First-principles data

the complexation reaction [Sb(OH)3] + H4SiO4 → [Sb(H3SiO4)(OH)2(H2O)] in water (ligand, in any protonation state: silicate) was studied in ωB97M-V/SMD//B3LYP-D4 with 12 explicit outer waters (remark: not checked against measurements, and ωB97M-V/SMD's mean absolute error on binding constants is 1.8 log units), where its base-10 logarithm of the equilibrium constant at 25 °C equals -0.6 and its standard Gibbs free energy change for the reaction at 25 °C equals 3.6 kJ mol⁻¹.
The hop of a single Mn impurity into an adjacent Ir vacancy in Ir (Fm-3m) (2.72 Å jump with fractional vector 0, 0.5, 0.5) was studied in PBEsol (remark: not checked against measurements), where its energy barrier Eb equals 1.46 eV.
Ca-Ti co-doped wurtzite AlN with 8.33% Ca and 8.33% Ti on the cation sites ((0001) film at +1% biaxial strain, one quasi-random Al40Ca4Ti4N48 cell) was studied in r2SCAN (remark: not checked against measurements), where its lattice constant a equals 3.216 Å and its unit-cell parameter c equals 4.988 Å.
The reaction 1/2 Br2(g) → Br(surface) on Br/Si(100), coverage 13.5 Br nm⁻², adsorbed on the clean p(2×2) buckled-dimer reconstruction (1.18 nm² cell) was studied in r²SCAN+rVV10 (remark: this method missed its lab check on metals; a rebuilt layer, which a real surface needn't reach), where its average ΔE of reaction over the coverage range from zero to the present coverage equals -1.76 eV and its interval-averaged reaction energy (coverage from 10.2/nm² to the current coverage) equals -1.25 eV.
an added fluorine atom in amorphous TaN (mean over cells, without zero-point energy) was studied in PBEsol on rescaled r²SCAN geometries (remark: not checked against measurements; an unconverged hop may be higher; leaves out a cell with no converged saddle; for H in metallic glasses such barriers are mostly above the measured ones; a learned potential made the glass), where its overall activation barrier per atom for permeation from F2 in the gas phase equals -0.80 eV and its activation barrier for diffusion equals 2.73 eV.
Within r²SCAN + T-matrix, a Zr-on-C substitution (Zr_C) in 4H-SiC (4H polytype, quasi-cubic (k) C site, charge +1, 1 unpaired electron, Zr relaxed off the site) (remark: not checked against measurements; the defect's scattering is probably a little low; a weak resonance can come from the cell's size; leaves out scattering by the defect's spin or reorientation) is found to have a resonant frequency of phonon–defect scattering of 4.6 THz.
The reaction Si-O + H2O → Si-OH + H-O of one molecule with one Si-O bond in Al2SiO5 in non-crystalline form (at one 1.61 Å bond picked for a low product, with the attacked Si bonded to 4 O, and the leaving O to 1 Si and 1 Al at an angle of 113° to the bond, with the molecule beside it, before it reacts) was studied in r²SCAN+rVV10 (remark: a learned potential made the glass; other bonds change too), where its net charge on the attacked Si by Bader partitioning equals 3.23 e, its QTAIM charge of the leaving O atom equals -1.61 e, its Bader charge of the oxygen from the molecule equals -1.37 e and its Bader effective charge of the H atom that undergoes transfer equals 0.69 e.
the gas-phase ion-pair formation e⁻ + InCl2(Me-amd) → InCl(Me-amd)⁺ + Cl⁻ + e⁻ (Me-amd: N,N'-dimethylacetamidinato) was studied in r²SCAN-D4//ωB97X-D3(BJ) (remark: not checked against measurements), where its thermochemical reaction threshold ΔE(0 K) equals 6.89 eV.